OH-covered wurtzite CoO(0001) (5.7 bridging OH/nm²) as a model for the native oxide on Co, reaction [C4H9S]* + MoO2Cl2 → Cl* + [C4H9S]MoO2Cl at a full inhibitor layer of butanethiol (bound by BuSH + OH* → C4H9S* + H2O; 5.7 per nm²), less one molecule per cell,, lateral cell area 1.40 nm², under 10 Pa of gas by transition-state theory on rev-vdW-DF2//r²SCAN+rVV10 (remark: not checked against measurements; from a constrained structure, not a true saddle; its electronic state is in doubt; the top may be a constrained point on the way into the layer; this method nearly closes the oxide's gap; with estimated vibrations) → lg(k/s⁻¹) for the reaction starting from the adsorbed state, 400 °C 3.9
Pt (111), bare, reaction C5H14NSi* → CH2* + C4H12NSi* at a full inhibitor layer of (dimethylamino)trimethylsilane (bound by SiMe3(NMe2) → SiC5H14N* + ½ H2; 1.8 per nm²), 1.67 nm² periodic slab model by r²SCAN+rVV10 (remark: this method missed its lab check on layers' densities and losses; the products may lie far above their lowest places) → ΔE_rxn (adsorbed products) -0.04 eV